Q: What does HISS give for a sheet of ScBi2SbSe6 [Cm] (2 layers)?
A: The mean electron mass is 0.21 m_e.

Task: estimate the TM result for SrScCuSeTe2 [Cmcm, No. 63].
Answer: mean electron mass 0.53 m_e

Task: estimate the mBJ result for Li5CuO4 [C2/m].
Answer: mean electron mass 1.38 m_e

Q: What does HSE06 give for Cs2AcBiTe4 [P2/m, No. 10] (remark: doubtful)?
A: The mean electron mass is 0.27 m_e.

Task: estimate the HISS result for Pb2SeO4F2 [C2/c].
Answer: mean electron mass 1.08 m_e

Task: estimate the PBEsol result for Ba5SrTiO8 [Immm, No. 71].
Answer: mean electron mass 0.63 m_e

Task: estimate the SCAN+rVV10 result for SrLaAsS [R3m, No. 160].
Answer: mean electron mass 0.35 m_e

Q: What does HSE06 give for K2Li2SnTe4 [Fmm2, No. 42]?
A: The mean electron mass is 0.42 m_e.

Task: estimate the PBEsol+D3(BJ) result for BeZnTe2 [P3m1, No. 156].
Answer: mean electron mass 0.36 m_e

Task: estimate the LDA result for SnGeS3 [P2_1/c, No. 14].
Answer: mean electron mass 0.95 m_e

Q: What does vdW-DF-cx give for Pb5S2I6 [C2/m, No. 12]?
A: The mean electron mass is 0.43 m_e.

Task: estimate the SG4 result for BeZn2CdSeTe3 [Cm].
Answer: mean electron mass 0.14 m_e

Q: What does optB88-vdW give for YLuF6 [Fm-3m, No. 225]?
A: The mean electron mass is 0.61 m_e.

Q: What does HLE17 give for a two-dimensional crystal of GeBi2S4 [R-3m, No. 166] (2-layer)?
A: The mean electron mass is 0.21 m_e.

Task: estimate the WC result for post-perovskite CaSnO3.
Answer: mean electron mass 0.30 m_e

Q: What does mTASK give for YInSe3 [P3m1, No. 156]?
A: The mean electron mass is 0.24 m_e.